Computed values

MACE-MPA-0 (machine-learned potential) run on monoclinic Ti₂CdAu [P2₁/m, no. 11], 2 + 2 superlattice finished: modulus of rigidity (Hill average) = 40.68 GPa, VRH-averaged elastic modulus E = 109.4 GPa, ν_H = 0.345, v_L (polycrystal) = 4.243 km s⁻¹, transverse elastic wave velocity in the polycrystal = 2.065 km s⁻¹, Debye temperature from elastic constants = 265.4 K
HSE06 run on PtGaSi [P4/nmm] finished: calculated band-gap energy = 0.00 eV